DFT results

formula, space group, system, functional, remark, result
Zr3Nb3Sn2Pb, #189, -, HSE06, -, heat of formation -0.21 eV/atom
(110) MgHfIr2 surface, #123, 4.5 Å thick, LDA, -, work function φ 4.27 eV
La3Ti2N6, -, "(101) thin film, approximately 8 Å thick, indexed in the ordered unit cell, with V on the outermost Ti sites", HSE06, -, electron affinity χ 3.03 eV
Sb4Se3Te3, -, "Ge substituting for Sb (site 2 of 4) in a sheet, 1 in 8", r2SCAN, -, lattice parameter a 4.115 Å; lattice parameter b 7.120 Å; distance between the outermost atomic planes 7.197 Å; average bond length at the dopant site (6 nearest neighbors) 2.927 Å; change in the in-plane area per atom -2.459 %
Pb4SnSSe4, #87, -, HSE06, -, calculated electronic band gap 0.55 eV
InAl5, P4/mmm, "Zn substituting for Al (site 1 of 3), 1 in 20", r2SCAN+SOC, "doubtful: the k-mesh, or the interpolation on it, may be too coarse", substitution energy 0.16 eV
(001) Mn2Pd3Au6 surface, #12, 9.8 Å thick, PBEsol, -, work function φ 4.98 eV
SrAu2ZnGa, #119, "neutral interstitial strontium (Sr_i), 25 atoms/cell", r2SCAN+SOC, -, density of electronic states g(E) within roughly 0.4 eV on either side of the Fermi level 0.367 states/eV per atom